When 4H-SiC (000-1) contacted by LaRu2 is calculated with r²SCAN with HSE06 band edges (remark: this method failed its lab check), the electron barrier is 1.36 eV and the hole barrier is 1.78 eV.